{"compound": "PdRh2Mg6", "space_group": "#164", "method": "r²SCAN+rVV10", "remark": "doubtful: it includes the strain energy of another functional's geometry", "formation energy [eV/atom]": -0.4}
{"compound": "Ta2MoGa", "space_group": "P4/mmm", "system": "Al substituting for Ga, 1 in 8", "method": "r2SCAN meta-GGA", "density of states within about 0.4 eV of the Fermi level [states/eV per atom]": 0.530}
{"compound": "SnCu2Tl2Se4(110)", "space_group": "#42", "system": "12.0 Å film", "method": "HSE06 hybrid DFT", "calculated smallest direct gap [eV]": 1.436}
{"compound": "Y2AuCuSi2", "space_group": "P-6m2", "system": "neutral Au vacancy, 24-atom cell, from the pure elements", "method": "DFT (PBEsol)", "formation energy [eV]": 1.9}
{"compound": "SrTa2O6", "space_group": "P4/mmm", "system": "Hf substituting for Ta, 1 in 8", "method": "r2SCAN meta-GGA", "lattice constant a [Å]": 3.945, "lattice constant c [Å]": 8.033, "mean distance from the doped site to its 6 nearest neighbours [Å]": 2.068, "change in volume per atom [%]": 1.432}
{"compound": "MgCa2Ba", "space_group": "#123", "system": "Cu_Mg, 1 in 8", "method": "HSE06 hybrid DFT", "substitution energy [eV]": 0.3}
{"compound": "AlCd2AgSe4", "space_group": "#121", "method": "DFT (PBEsol)", "hole mass (harmonic mean over directions) [m_e]": 0.280, "shear modulus (Hill average) [GPa]": 16.82, "Young's modulus (Hill average) [GPa]": 45.90, "elastic constant C11 [GPa]": 71.39, "elastic constant C12 [GPa]": 49.85}
{"compound": "magnesium aluminium oxide", "space_group": "#141", "system": "Ge_Mg, 1 in 4", "method": "DFT-LDA", "remark": "doubtful: it includes the strain energy of another functional's geometry", "substitution energy [eV]": 5.6}
{"compound": "CuIrGeS4", "space_group": "Imma", "system": "neutral S-on-Ir antisite, 28-atom cell, from the pure elements", "method": "PET-OMat-S+D3(BJ) (machine-learned potential)", "formation energy [eV]": 3.0}
{"compound": "CoPS", "space_group": "P21/c", "system": "(100) surface, 10.7 Å film", "method": "vdW-DF3-opt1", "ionization potential [eV]": 5.4}
{"compound": "Nb3IrPt2", "space_group": "P4/mmm", "system": "(101) surface, 8.2 Å film", "method": "DFT (PBEsol)", "surface energy [J/m2]": 2.9}
{"compound": "AlIn5P4Sb2", "space_group": "#25", "system": "neutral P_In (next to 2 P and 2 Sb), 24-atom cell", "method": "HSE06 hybrid DFT", "calculated widest gap near the Fermi level [eV]": 0.476, "calculated gap between filled and empty levels [eV]": 0.476, "net spin moment of the cell [μB]": 0.000, "largest spin moment on one atom [μB]": 0.000}
{"compound": "Al3Zn4CuLa2", "space_group": "#115", "system": "neutral La_Zn (site 3 of 3), 30-atom cell", "method": "r2SCAN meta-GGA", "density of states within about 0.4 eV of the Fermi level [states/eV per atom]": 0.425}
{"compound": "InCuAu2", "space_group": "#139", "method": "PET-OMAD-S (machine-learned potential)", "bulk modulus [GPa]": 123}
{"compound": "Mg4Zn2CoNiF16", "space_group": "P-1", "method": "r2SCAN meta-GGA", "largest spin moment on one atom [μB]": 2.766, "energy of mixing from Mg2ZnCoF8 and Mg2ZnNiF8 in the P-1 structure [meV/atom]": 0.192}
{"compound": "Ir2LaGeSi", "space_group": "#107", "system": "neutral V_Ge, 25-atom cell", "method": "r²SCAN+SOC", "density of states within about 0.4 eV of the Fermi level [states/eV per atom]": 0.418}
{"compound": "Ga2Mn2Si(0001)", "space_group": "#164", "system": "14.9 Å film", "method": "CHGNet 0.3.0 (machine-learned potential)", "surface energy [J/m2]": 0.5}
{"compound": "InNbO4", "space_group": "P2/c", "method": "LAK", "remark": "doubtful: it includes the strain energy of another functional's geometry", "formation energy [eV/atom]": -2.6}
{"compound": "ZnNi3Ca2Si4", "space_group": "#115", "method": "DFT (PBEsol)", "density of states within about 0.4 eV of the Fermi level [states/eV per atom]": 0.441}
{"compound": "NbCu6O8", "space_group": "#225", "system": "neutral V_Cu, 30-atom cell, from the pure elements", "method": "DFT (PBEsol)", "formation energy [eV]": -0.4}
{"compound": "aluminium diboride(10-11)", "space_group": "#191", "system": "10.2 Å film", "method": "HISS", "calculated band gap [eV]": 0.0}
{"compound": "BaMnNiP2", "space_group": "I-4m2", "system": "Cd substituting for Mn, 1 in 5", "method": "HSE06 hybrid DFT", "density of states within about 0.4 eV of the Fermi level [states/eV per atom]": 0.301}
{"compound": "SnCs2BrI3(100)", "space_group": "#71", "system": "14.4 Å film", "method": "DFT (PBEsol)", "electron affinity [eV]": 3.3}
{"compound": "Mo5W2", "space_group": "#139", "system": "neutral V_W, 35-atom cell, Mo-rich", "method": "r2SCAN meta-GGA", "formation energy [eV]": 3.2}
{"compound": "Ni2MgP2(100)", "space_group": "#139", "system": "5.7 Å film", "method": "HSE06 hybrid DFT", "calculated band gap [eV]": 0.0}
{"compound": "Sc3NiC4", "space_group": "Immm", "system": "(100) surface, 8.5 Å film", "method": "DFT (PBEsol)", "work function [eV]": 3.9}
{"compound": "ordered Mg0.25Zn0.75O(010)", "space_group": "#11", "system": "7.5 Å film", "method": "HSE06 hybrid DFT", "ionization potential [eV]": 5.6}
{"compound": "Pt6TeSe5", "space_group": "#155", "method": "SCAN", "density of states within about 0.4 eV of the Fermi level [states/eV per atom]": 0.531}
{"compound": "LaMoN2", "space_group": "P4/mmm", "method": "HISS", "volume [Å³/atom]": 14}
{"compound": "Sr2CuCrO3S", "space_group": "P4/nmm", "system": "(100) surface, 3.9 Å film", "method": "r²SCAN+rVV10", "largest spin moment on one atom [μB]": 2.409}
{"compound": "AlZnNO", "space_group": "#29", "method": "DFT (PBEsol)", "elastic Debye temperature [K]": 605.9}
{"compound": "InMgZnNb3", "space_group": "#139", "method": "DFT-LDA", "remark": "doubtful: it includes the strain energy of another functional's geometry", "formation energy [eV/atom]": 0.0}